According to PBEsol, Al$_{2}$MnOs$_{3}$ (#65) (under 8 GPa pressure) has a DOS within ~0.2 eV of E$_{F}$ of 0.610 states/eV per atom, a DOS spin polarization near E$_{F}$ of 20.25 % and a maximum site-projected spin moment of 2.375 μ_B. According to r2SCAN+D3(BJ), HfTe$_{6}$TiZr (#8) (under uniaxial strain of +2% in the [010] direction) has a DOS within ~0.2 eV of E$_{F}$ of 0.280 states/eV per atom, a strain energy per atom of 2.490 meV/atom and an axial stress under uniaxial loading (tensile positive) of 1.365 GPa. According to PBEsol+SOC, Y2ZnSi (P4/mmm) (remark: doubtful) has a DOS within ~0.2 eV of E$_{F}$ of 0.468 states/eV per atom. According to MS-PBEl, K2TiN2 (P-3m1) has a DOS within ~0.2 eV of E$_{F}$ of 0.463 states/eV per atom. According to HSE06, monoclinic Ag2AuTe2 (C2/m, #12) (+2.4% biaxial strain in the (010) plane, other dimensions held) has a DOS within ~0.2 eV of E$_{F}$ of 0.135 states/eV per atom. According to PBEsol, AgCo (#166) has a DOS within ~0.2 eV of E$_{F}$ of 1.143 states/eV per atom, an average Fermi velocity of 3.182 10⁵ m/s, a DOS spin polarization near E$_{F}$ of -74.59 %, a maximum site-projected spin moment of 1.756 μ_B and a M$_{orb}$ for the most magnetic atomic species of 0.094 μ_B. At the r2SCAN level, Au5Al (P4/mmm) shows a DOS within ~0.2 eV of E$_{F}$ of 0.262 states/eV per atom. At the HSE06 level, Co$_{4}$Ni$_{3}$Pd$_{2}$Pt (#99) (remark: doubtful: the run may have ended in a false, metastable or unconverged electronic or spin state) shows a DOS within ~0.2 eV of E$_{F}$ of 0.466 states/eV per atom, a DOS spin polarization near E$_{F}$ of -51.73 % and a maximum site-projected spin moment of 2.245 μ_B. At the r2SCAN level, AgAuCo$_{2}$In$_{2}$ (#156) shows a DOS within ~0.2 eV of E$_{F}$ of 0.476 states/eV per atom, a DOS spin polarization near E$_{F}$ of -49.68 % and a maximum site-projected spin moment of 1.856 μ_B. According to r2SCAN, Ni$_{4}$Pd$_{3}$Pt (#139) has a DOS within ~0.2 eV of E$_{F}$ of 1.195 states/eV per atom, a DOS spin polarization near E$_{F}$ of -75.96 % and a maximum site-projected spin moment of 0.948 μ_B. According to LDA, Au$_{4}$Mg$_{3}$Nb (#123) has a DOS within ~0.2 eV of E$_{F}$ of 0.398 states/eV per atom. According to OFR2, Nb5RuGe2 (P-4m2) has a DOS within ~0.2 eV of E$_{F}$ of 0.467 states/eV per atom.